Computed values

When SnPbGe3Si3 (space group Pm, no. 6) is calculated with PET-OMAD-S (machine-learned potential), the formation energy is 0.15 eV/atom.